First-principles data

BEEF-vdW run on orthorhombic MoVTi₂Te₈ (space group Pmm2) finished: magnetic moment = 0.06 μB per atom
r2SCAN+SOC run on monoclinic lanthanum carbide (space group C2/m), at the lattice parameters of YC₂ finished: calculated electronic band gap = 0.00 eV; vs experimental value: unstrained LaC2 (phase not stated): band gap = 0 eV (a metal, no gap)
MACE-MPA-0+D3(BJ) (machine-learned potential) run on trigonal Hg₂Cd₂STe₃ (space group P3m1) finished: formation enthalpy = -0.24 eV atom⁻¹
PBEsol run on stannite-type InMn₂CuSe₄ (space group I4̄2m), under uniaxial strain of -0.5% in the [110] direction finished: magnetic moment = 0.00 μB per atom
DD-r2SCANH run on 4H-carborundum, strained +3% in shear between [11̄00] and [112̄0] finished: calculated lowest direct band-gap energy E_dir = 4.555 eV; vs experimental value: unstrained SiC (3C, F-43m): smallest direct gap = 6.0 eV (298 K)
SevenNet-0 (machine-learned potential) run on tetragonal HfAl₂BaO₆ (space group P4/mmm) finished: mean atomic volume = 10.8 Å3/atom
BEEF-vdW run on cubic NiSeO (space group P2₁3) finished: formation enthalpy = -0.35 eV atom⁻¹
PBEsol run on orthorhombic FeV₂C₂ (space group Cmc2₁) finished: reflectance at 589 nm = 52.21 %, index of refraction at 589 nm = 3.127, extinction coefficient at 589 nm = 3.024, index of refraction at 193 nm = 1.940, extinction coefficient at 193 nm = 2.380